DFT results

| formula | functional | remark | Allen–Feldman κ at 600 K [W m-1 K-1] |
|---|---|---|---|
| amorphous Zn40Sn23Al21In16 oxide | r2SCAN+rVV10 | a learned potential made the glass; this method failed its lab check; its conductivities tend to be low | 0.918 |